Simulation summary

orthorhombic CaZnO2 (space group Pnma) / HSE06 hybrid DFT / calculated direct gap Eg,dir 3.800 eV
hexagonal CaCuBi (space group P-62m) / DFT (PBEsol) / bulk modulus K 57 GPa
MgLa2O4 (space group Cmce), (110) surface, 12.5 Å film / DFT (PBEsol) / electron affinity 1.47 eV
CuC2N3 (space group Cmcm) / HSE06+D3(BJ) / calculated maximum bandgap in the neighbourhood of the Fermi energy 3.417 eV / calculated energy gap between occupied and unoccupied states 3.417 eV
CaAl2Si2-type BaMg2As2(11-20), 13.4 Å film / r2SCAN+rVV10 / γ_surf 0.86 J m⁻²
monoclinic NiPdAu4Sn8 (space group C2/m) / r2SCAN meta-GGA / theoretical density 10.01 g/cc / nearest-neighbor distance averaged over all atoms 2.706 Å / unit-cell parameter a 18.81 Å / cell length b 4.388 Å / unit-cell edge length c 7.701 Å / β (conventional cell) 96.73 deg
L12 PtNi3(311) (space group Pm-3m), 6.5 Å film / DFT (PBEsol) / γ_surf 2.55 J m⁻²
rhombohedral Co2AgAl4(11-20) (space group R-3m), 7.0 Å film / optB86b-vdW (remark: doubtful: it includes the strain energy of another functional's geometry) / γ_surf 1.67 J m⁻²
YAg8 (space group I4/mmm), (110) surface, 12.4 Å film / r2SCAN+SOC / calculated Eg 0.00 eV
monoclinic Ba4SbBr5 (space group C2/m) / r2SCAN meta-GGA / calculated maximum bandgap in the neighbourhood of the Fermi energy 1.985 eV / calculated energy gap between occupied and unoccupied states 1.985 eV
InVO4-V, Y substitutional on In, 1 in 4 / MS-PBEl (remark: doubtful: it includes the strain energy of another functional's geometry) / energy of substitution -5.60 eV
tetragonal HfPt2Cu (space group I4/mmm) / HSE06 hybrid DFT (remark: doubtful: it includes the strain energy of another functional's geometry) / ΔHf -1.00 eV/atom
TaNbCrRu, (110)-oriented slab, about 11 Å thick, with Ti for the outermost Cr / r2SCAN meta-GGA / E_vac − EF 4.49 eV
monoclinic HfTe3 (space group P21/m), S substitutional on Te (site 1 of 3), 1 in 24 / r2SCAN+D3(BJ) / density of electronic states g(E) within roughly 0.4 eV on either side of the Fermi level 0.258 states/eV per atom
LaLuO3 (space group P-6m2) / MACE-MPA-0 (machine-learned potential) / Voigt–Reuss–Hill shear modulus 29.90 GPa / E_VRH 81.03 GPa / C11 126.7 GPa / C12 84.80 GPa / C13 45.05 GPa / C33 247.6 GPa
Ga2SeS (space group P2/m), sheet, 2 layers / r2SCAN+D4 / electron affinity 3.72 eV
rhombohedral VMoF6 (space group R-3), neutral Mo-on-vanadium antisite defect, 32-atom cell, from the pure elements / r2SCAN+rVV10 / E_f 2.99 eV
monoclinic LuPb2SbO6 (space group C2/m), neutral H at an interstitial site, 30-atom cell / HSE06 hybrid DFT (remark: doubtful: the cell's symmetry or starting geometry may have kept it from a lower structure) / calculated maximum bandgap in the neighbourhood of the Fermi energy 1.386 eV / calculated energy gap between occupied and unoccupied states 1.311 eV / total magnetization of the cell 1 μ_B / maximum spin magnetic moment on a single atom 0.514 μ_B
rhombohedral ordered K2.5Li0.5Sb (space group R-3m) / r2SCAN+rVV10 / calculated maximum bandgap in the neighbourhood of the Fermi energy 1.090 eV / calculated energy gap between occupied and unoccupied states 1.090 eV
orthorhombic Ni5AsTe2 (space group Fmmm) / GAM / calculated Eg 0.00 eV
trigonal Hf3Ti3TeS5Se6 (space group P31m), close pair / HSE06+D3(BJ) (remark: doubtful: it includes the strain energy of another functional's geometry) / binding energy Eb of the defect pair (negative for attraction) -0.027 eV
hexagonal Zr6CuTe2 (space group P-62m) / optPBE-vdW (remark: doubtful: it includes the strain energy of another functional's geometry) / ΔHf -0.48 eV/atom
hexagonal Bi3Se3O (space group P63/m), F substitutional on O, 1 in 4 / DFT (PBEsol) / energy of substitution -0.23 eV
monoclinic Pd5AuIn6 (space group P2/m), neutral Pd vacancy (site 2 of 3), 24-atom cell / r2SCAN+SOC / density of electronic states g(E) within roughly 0.4 eV on either side of the Fermi level 0.322 states/eV per atom